Computed values

the tetragonal Nb₅Mo₄Fe(1 1 0) surface (P4/mmm) (9.0 Å film) was studied in SevenNet-0 (machine-learned potential), where its specific surface energy equals 2.4 J m-2.
Within LDA, the (11-20) surface of SrIrCoO6 (P312) (10.1 Å film) (remark: doubtful: it includes the strain energy of another functional's geometry) is found to have a specific surface energy of 1.4 J m-2.
Within r²SCAN, the hexagonal YPd₂Sn(101̄0) surface (P6₃/mmc) (7.8 Å film) is found to have a specific surface energy of 1.5 J m-2.
the trigonal TlCrVI₆(112̄0) surface (P312) (3.5 Å film) was studied in LDA+U+SOC (remark: doubtful: it includes the strain energy of another functional's geometry), where its specific surface energy equals 0.3 J m-2.
Within GGA-PBEsol, the (100) surface of ScGeTaO6 (P42nm) (9.3 Å film) is found to have a specific surface energy of 1.1 J m-2.
the orthorhombic LaScC(0 1 0) surface (Pmmn) (9.2 Å film) was studied in PET-OMat-S (machine-learned potential), where its specific surface energy equals 0.6 J m-2.
Within BEEF-vdW, the hexagonal FeAl₆Si₂(101̄0) surface (P6̄2m) (17.3 Å film) (remark: doubtful: it includes the strain energy of another functional's geometry) is found to have a specific surface energy of 1.0 J m-2.
The (010) surface of SrCuMnSe3 (P21/m) (5.9 Å film) was studied in GGA-PBEsol, where its specific surface energy equals 0.6 J m-2.
the hexagonal TiZn₃(0001) surface (P6₃/mmc) (8.5 Å film) was studied in LDA (remark: doubtful: it includes the strain energy of another functional's geometry), where its specific surface energy equals 1.7 J m-2.
Within HISS+SOC, the trigonal Hf₂CN₄(101̄1) surface (P3̄m1) (11.3 Å film) (remark: doubtful: it includes the strain energy of another functional's geometry) is found to have a specific surface energy of 1.1 J m-2.
Within vdW-DF3-opt2, the hexagonal Ti₆CuGa₂(101̄0) surface (P6̄2m) (18.8 Å film) (remark: doubtful: it includes the strain energy of another functional's geometry) is found to have a specific surface energy of 2.2 J m-2.
The (110) surface of Mg2Pd3Zn (P4/mmm) (4.2 Å film) was studied in r²SCAN, where its specific surface energy equals 1.3 J m-2.
the tetragonal Cs₂CaF₄(0 0 1) surface (I4/mmm) (14.7 Å film) was studied in HSE, where its specific surface energy equals 0.1 J m-2.
Within GGA-PBEsol, the cubic SnPtGe(1 1 0) surface (F4̄3m) (8.8 Å film) is found to have a specific surface energy of 0.8 J m-2.
The (1 0 0) surface plane of monoclinic BiVO₄ (bismuth vanadium tetraoxide) (C2) (12.6 Å film) was studied in MACE-MPA-0 (machine-learned potential), where its specific surface energy equals 0.3 J m-2.
Within GGA-PBEsol, the rhombohedral KClF₆(112̄0) surface (R3̄) (11.2 Å film) is found to have a specific surface energy of 0.0 J m-2.